We ran transition-state theory on HSE06-D3(BJ)//r2SCAN+rVV10 on the reaction O-[C3H9Si]* + MoOF4 → O-MoOF3* + [C3H9Si]F at a full inhibitor layer of (dimethylamino)trimethylsilane (bound by SiMe3(NMe2) + H* → SiC3H9* + C2H7N; 2.8 per nm²) on amorphous SiO2 with 4.1 OH per nm² (1.45 nm² cell, gas at 10 Pa) (remark: not checked against measurements; an unconfirmed saddle; one patch of a glass that a learned potential made; the slab has a lower form; with estimated vibrations) and found that its E_a(from adsorbed state, 400 °C) in the Arrhenius rate law is 1.24 eV, its decadic logarithm of the rate coefficient in s⁻¹ for reaction out of the adsorbed state at 400 °C is 2.0, its log10 of the reverse rate constant in s⁻¹ at 400 °C is 1.1 and its log10 of the reaction probability at 400 °C is -11.0.